DFT results

formula & functional & remark & result \\
\hline
PaIr₃(110) [Pm3̄m]/Cu₂GeSe₃(010) [Cc] interface & r2SCAN+rVV10 & this method failed a lab check: work of separation & separation work 2.92 J/m2 \\
β-Ga₂O₃/β-(In₀.₂₅Ga₀.₇₅)₂O₃ heterostructure (substrate: β-AlIn₀.₅Ga₀.₅O₃(2̄01)) & a dielectric-dependent hybrid+SOC & - & conduction band offset (β-(In0.25Ga0.75)2O3 relative to β-Ga2O3) -0.0680 eV; calculated band gap Eg of β-Ga₂O₃ 4.87 eV; calculated band gap Eg of β-(In0.25Ga0.75)2O3 4.56 eV \\
In(110) [I4/mmm]/KErTe₂(112̄0) [R3̄m] interface, coincidence cell 4 & r2SCAN+rVV10 & - & minimum distance across the interface d_min 2.95 Å; interfacial dipole energy 0.389 eV \\
Au(111) [Fm3̄m]/KLaTe₂(101̄4) [R3̄m] interface & r2SCAN+rVV10 & this method failed a lab check: work of separation & separation work 0.905 J/m2 \\